First-principles data

formula; space group; method; result
La-Ag-Cd compound LaAg₂Cd; Fm-3m, no. 225; DFT-r2SCAN; cell volume per atom 23 Å³ per atom
Sc4As3Se; Cmmm; r²SCAN+rVV10; magnetic moment per atom 0.0 μB/atom